Calculated properties

## Sr₂SiAl₇ (P4̄m2)
HSE12 results
computed VBM–CBM gap: 0.0 eV

## Sr₂NiCuAs₂ (P6̄m2)
r²SCAN results
density: 5.647 g/cm³
average nearest-neighbor distance ⟨dNN⟩: 2.673 Å
lattice parameter a: 4.138 Å
length of lattice vector c: 8.869 Å
As-site bond length averaged over the 3 nearest neighbours: 2.389 Å

## As₂SSe₂ (R3̄m), -1.5% equibiaxial strain in (0001)
LDA results
remark: without LO-TO splitting
highest Γ-point phonon frequency: 272 1/cm

## HfAg2 (P4/nmm), at 5 GPa
GGA-PBEsol results
lowest zone-center optical phonon frequency (negative if imaginary): 72.07 1/cm

## AlB₂P₂As (Imm2), under 5 GPa pressure
SevenNet-0 (machine-learned potential) results
remark: doubtful: it relaxed to a cell whose proportions differ from the given one's by over 8%
mean atomic volume: 14 Å³/atom

## Cd3PClI2 (Pm)
HSE results
formation energy: -0.7 eV per atom

## Ta₄CN (C2/m)
GAM results
near-Fermi-level density of states (DOS, window half-width ≈ 0.2 eV): 0.391 states/eV per atom

## Ti₆Al₂InN₃ (C2/m)
r²SCAN results
near-Fermi-level density of states (DOS, window half-width ≈ 0.4 eV): 0.488 states/eV per atom
ω_max(Γ) of the simulation cell: 614.9 1/cm
Ti₂InN–Ti₂AlN mixing energy (R3̄m endmembers as reference): 4.738 meV per atom